HSE06 on r2SCAN geometries predicts that an O atom (bonded to 3 In and 1 Ga; 2.67 Å from the defect) at an O vacancy (charge +2; the missing O was bonded to 3 In and 1 Ga; nearest metals Ga at 2.1 Å, In at 2.3 Å, In at 2.4 Å, In at 2.5 Å and Zn at 3.1 Å) in amorphous-phase InGaZnO4 (remark: such values missed their lab check; a learned potential made the glass; includes a lasting rearrangement of the glass) has a NQCC C_Q for ¹⁷O of 2.60 MHz.
r2SCAN-D4//ωB97X-D3(BJ) predicts that the gas-phase ion-pair dissociation e⁻ + WOCl4(AsH3) → WCl4(AsH3)⁺ + O⁻ + e⁻ (remark: not checked against measurements) has a thermochemical onset at 0 K of 12.15 eV.
HISS gives substitutional N on the O site in amorphous In-Ga-O (In:Ga = 1:5) (O position with first-shell Ga at 1.80, 1.85, 1.95 Å in the undefected host, EF at the CB minimum, (1/2)N2 and (1/2)O2 as energy references) (remark: a learned potential made the glass; not checked against measurements, and a related check on crystals missed; a single hole may be bound too weakly; one site in one model) a formation energy in charge state 0 of 4.87 eV.
r2SCAN gives O interstitial in amorphous In-Zn-O (In:Zn = 2:1) (at a site where it rests at charge 0 as a peroxide ion, with O bonded to In at 2.26 Å, In at 2.31 Å, In at 2.34 Å, and O bonded to In at 2.22 Å, In at 2.33 Å, Zn at 2.47 Å) (remark: a learned potential made the glass; not checked against measurements, and a related check on crystals missed; one site in one model) a (0/2-) defect level above the top of the valence band of 0.46 eV.
PBEsol + defect scattering theory gives off-center O on Rh's site in Rh2Si (No. 62) (Wyckoff 4c site of Rh, shortest interatomic distance 2.47 Å (to Si)) (remark: not checked against measurements; another form has nearly the same energy) a Δρ0,avg/c in the dilute limit of 44.7 μΩ cm per at.%.
PBE0-D3(BJ)/SMD//B3LYP-D4 gives the aqueous cleavage of the Si-C bond of Si(OH)3-CH2SiH3 (a cluster model of SiC or SiCO) by OH⁻ with N(CH3)4⁺ (3 more waters included explicitly, 1 mol dm⁻³ etchant with its components already associated, proceeds associatively) (remark: this method missed its lab check; the change with temperature is unreliable) a log₁₀(k_TST/s⁻¹) per bond (80 °C, [preassociated etchant] = 1 M) of -3.4.
LAK on r2SCAN geometries predicts that an In atom (bonded to 5 O; 3.76 Å from the defect) at an O vacancy (charge +2; the missing O was bonded to 3 In and 1 Zn; nearest metals In at 2.3 Å, In at 2.7 Å, Zn at 2.7 Å, In at 2.8 Å and In at 3.4 Å) in amorphous In-Ga-Zn oxide (In:Ga:Zn = 5:1:3) (remark: such values missed their lab check, which had only other elements; a learned potential made the glass; includes a lasting rearrangement of the glass) has a ¹¹⁵In NQCC (C_Q) of -236 MHz.
DD-r2SCAN predicts that a F–vacancy defect pair (F(i)–Va(Ge)) in germanium (N↑ − N↓ equivalent to 2 μB at q = -1 and 1 μB at q = -2) (remark: the spin is unsure) has a (-/2-) defect level above the top of the valence band of 0.52 eV and a (-/2-) defect level below the bottom of the conduction band of 0.18 eV.
optB88-vdW//rev-vdW-DF2 predicts that the reaction RhCp(CO)2* → RhCp(CO)* + CO* on Rh(111) precovered with 1.3 (Cp) per nm² (1.57 nm² cell) (remark: the same calculation in rev-vdW-DF2 missed its lab check on clean surfaces' barriers) has a saddle-point energy with respect to the gaseous reactant of -3.16 eV.
CCSD(T)//ωB97X-D3(BJ) gives dissociative electron capture by gaseous CF3CHF to give CF3CH + F⁻ (parent molecule: 1,2,2,2-tetrafluoroethyl radical) (remark: not checked against measurements) a thermochemical onset at 0 K of 1.78 eV.
optB88-vdW//rev-vdW-DF2 gives I loss from cyclic CH(SiI)CHCHCHCH* to cyclic CH(Si)CHCHCHCH* and adsorbed I on Si-terminated Mo3Si(110) (remark: not checked against measurements) a ΔEr (each adsorbed species calculated separately) of 0.00 eV.
rev-vdW-DF2//r2SCAN+rVV10 gives the reaction PH3(g) → PH2* + H* (dissociative adsorption) at the two atoms of one dimer (bare Si and bare Si) on bare Si(001)-2×1 in a supercell containing four dimers (A = 1.18 nm² per surface cell) (remark: not checked against measurements) a ΔE_ads before reaction (negative if bound) of -1.13 eV and a reaction energy with the separated reactants as the zero of energy, to the product of -2.15 eV.
HSE06 (relaxed in HSE06) gives interstitial F in amorphous Ga-Zn oxide (Ga:Zn = 1:5) (at a site where it rests at charge -1 as a fluoride ion, with F bonded to Zn at 1.95 Å, Zn at 2.02 Å, Zn at 2.21 Å, Fermi level at the conduction band minimum, against ½F2) (remark: a learned potential made the glass; not checked against measurements; one site in one model) a formation energy in charge state -1 of -3.88 eV.
rev-vdW-DF2//r2SCAN+rVV10 predicts that the reaction O-H* + Ir(EtCp)(cod) → O-Ir(cod)* + EtCpH (first ligand exchange; cod = 1,5-cyclooctadiene) on α-cristobalite SiO2(101) with 4.9 single silanols per nm² (1.63 nm² cell) (remark: r2SCAN+rVV10 missed its lab check on barriers; the saddle may be that of another motion) has an activation barrier relative to the adsorbed state of 1.38 eV, a TS energy vs. separated reactants of 0.58 eV, an Eb,rev referenced to the adsorbed products of 0.55 eV and an overall barrier height, largest energy difference between any state and a later, higher one, counting desorption of 2.28 eV.
r2SCAN+rVV10//rev-vdW-DF2 gives the reaction Ru(hfac)(CO)* → Ru(hfac)* + CO* on Ru(0001) (hfac: hexafluoroacetylacetonate) (remark: the same calculation in rev-vdW-DF2 missed its lab check) an activation barrier relative to the adsorbed reactant of 0.21 eV.
transition-state theory on optB88-vdW//r2SCAN+rVV10 predicts that the reaction O-H* + Ru(cymene)(chd) → O-Ru(chd)(cymene·H)* (Ru(cymene)(chd) = (1,3-cyclohexadiene)(p-cymene)ruthenium) on a-TiO2 with an OH site density of 4.1 sites/nm² (in-plane cell area 1.46 nm², pressure of the gas 10 Pa) (remark: r2SCAN+rVV10 missed its lab check on sticking probabilities; a lower path may exist; one patch of a glass that a learned potential made; the product can fall back, so it assumes a further step that takes 1 s; with estimated vibrations) has a log10(r_net / s⁻¹) per site at 150 °C, competing reactions neglected of -5.7, a log10(r_net / s⁻¹) per site at 250 °C, competing reactions neglected of -5.6, a log10(r_net / s⁻¹) per site at 350 °C, competing reactions neglected of -7.3 and a log10(r_net / s⁻¹) per site at 450 °C, competing reactions neglected of -8.5.